Within r2SCAN, CaPd₂Zn₂ in Fmmm, #69 is found to have a V/N of 18.7 Å^3/atom. Within PET-OMat-S (machine-learned potential), SnGe in Pmma, #51 is found to have a V/N of 30.1 Å^3/atom.